Computed values

PBEsol run on a single Au adatom at an A step (with a square microfacet) of Cu(111) (remark: the same calculation in r2SCAN+rVV10 missed its lab check on barriers) finished: energy barrier for adatom hops across the upper terrace = 0.066 eV, energy barrier for hops parallel to the step, at its lower edge = 0.323 eV, activation energy for hopping down over the step edge, starting at the upper edge = 0.502 eV, Ehrlich–Schwöbel barrier via hopping (saddle-point energy at the step minus that on the terrace) = 0.372 eV, exchange barrier for interlayer transport down the step, measured from the upper-edge site = 0.339 eV, Ehrlich–Schwoebel barrier for exchange (step-descent saddle energy minus terrace saddle energy) = 0.209 eV